Calculated properties

Crystal & Space group & Functional & Remark & Energy of mixing from SnGe and SiGe in the Fmmm structure [meV/atom] \\
\hline
orthorhombic SnSi$_3$Ge$_4$ & Amm2 & DFT (PBE) & doubtful: the cell and its end members may not have kept one structure & 34.96 \\